At the r2SCAN level, CuAlSe2 in No. 84 (+0.75% (001) biaxial strain) shows an E_strain of 0.239 meV atom⁻¹ and a direction-averaged in-plane stress σ_ip (positive for tension) of 0.184 GPa.
At the MACE-MPA-0 (machine-learned potential) level, LiSc2TaO6 in No. 146 (+0.75% (0001) biaxial strain) shows an E_strain of 1.174 meV atom⁻¹ and a direction-averaged in-plane stress σ_ip (positive for tension) of 2.087 GPa.